First-principles data

SiH4(a) → SiH3(a) + H(a) on the Si-terminated (111) face of NiSi2 / harmonic transition-state theory on r²SCAN+rVV10//rev-vdW-DF2 (remark: the same calculation in rev-vdW-DF2 missed its lab check on barriers) / lg(k_fwd/s⁻¹) at 200 °C: 4.3 / lg(k_fwd/s⁻¹) at 300 °C: 5.6 / lg(k_fwd/s⁻¹) at 400 °C: 6.5 / lg(k_rev/s⁻¹) at 300 °C, site-normalised, unit coverages: -1.8 / base-10 logarithm of the reactive sticking coefficient at 300 °C: -6.6
*CH3CH(CH3)OH → *CH3CH(CH3)O + *H over Mo(110) / harmonic transition-state theory on rev-vdW-DF2 (remark: this method missed its lab check on barriers) / lg(k_fwd/s⁻¹) at 200 °C: 11.7 / lg(k_fwd/s⁻¹) at 300 °C: 12.0 / lg(k_fwd/s⁻¹) at 400 °C: 12.1 / lg(k_rev/s⁻¹) at 300 °C, site-normalised, unit coverages: -2.5 / base-10 logarithm of the reactive sticking coefficient at 300 °C: 0.0
reaction Pt(acac)* → Pt* + acac* on Si-terminated PtSi(011) (axes b < a < c), acac: acetylacetonate / harmonic transition-state theory on RPBE//rev-vdW-DF2 / lg(k_fwd/s⁻¹) at 200 °C: 7.6 / lg(k_fwd/s⁻¹) at 300 °C: 8.6 / lg(k_fwd/s⁻¹) at 400 °C: 9.3 / lg(k_rev/s⁻¹) at 300 °C, site-normalised, unit coverages: 9.3
the reaction CH2C* → CHC* + H* on Al-terminated γ-TiAl(110) / harmonic transition-state theory on r²SCAN+rVV10//rev-vdW-DF2 (remark: the same calculation in rev-vdW-DF2 missed its lab check on barriers; the slab's lower magnetic state isn't used) / lg(k_fwd/s⁻¹) at 200 °C: 7.7 / lg(k_fwd/s⁻¹) at 300 °C: 8.5 / lg(k_fwd/s⁻¹) at 400 °C: 9.0 / lg(k_rev/s⁻¹) at 300 °C, site-normalised, unit coverages: 3.2
CHCHCHCCH + O → CHCCHCHC + OH reaction with all species adsorbed on Ru(10-11) / harmonic transition-state theory on optB88-vdW//rev-vdW-DF2 (remark: the same calculation in rev-vdW-DF2 missed its lab check on barriers) / common logarithm of the rate constant of the forward reaction in s⁻¹ per site, at 200 °C and unit coverages: 1.6 / common logarithm of the rate constant of the forward reaction in s⁻¹ per site, at 300 °C and unit coverages: 3.6 / common logarithm of the rate constant of the forward reaction in s⁻¹ per site, at 400 °C and unit coverages: 5.0 / lg(k_rev/s⁻¹) at 300 °C, site-normalised, unit coverages: 5.1
the reaction NHNH* → 2 NH* on W(110) / harmonic transition-state theory on optB88-vdW//rev-vdW-DF2 (remark: the same calculation in rev-vdW-DF2 missed its lab check on barriers) / lg(k_fwd/s⁻¹) at 200 °C: 12.3 / lg(k_fwd/s⁻¹) at 300 °C: 12.5 / lg(k_fwd/s⁻¹) at 400 °C: 12.7 / lg(k_rev/s⁻¹) at 300 °C, site-normalised, unit coverages: -10.8 / base-10 logarithm of the reactive sticking coefficient at 300 °C: 0.0
the reaction NHNH* → 2 NH* on N-terminated ε-TaN(10-11) / harmonic transition-state theory on r²SCAN+rVV10//rev-vdW-DF2 (remark: the same calculation in rev-vdW-DF2 missed its lab check on barriers) / lg(k_fwd/s⁻¹) at 200 °C: 4.9 / lg(k_fwd/s⁻¹) at 300 °C: 6.5 / lg(k_fwd/s⁻¹) at 400 °C: 7.5 / lg(k_rev/s⁻¹) at 300 °C, site-normalised, unit coverages: -13.0 / base-10 logarithm of the reactive sticking coefficient at 300 °C: 0.0
reaction Al(acac)* → Al* + acac* on Al/Co-terminated CoAl(110), acac: acetylacetonate / harmonic transition-state theory on RPBE//rev-vdW-DF2 / lg(k_fwd/s⁻¹) at 200 °C: -14.3 / lg(k_fwd/s⁻¹) at 300 °C: -9.7 / lg(k_fwd/s⁻¹) at 400 °C: -6.4 / lg(k_rev/s⁻¹) at 300 °C, site-normalised, unit coverages: 10.0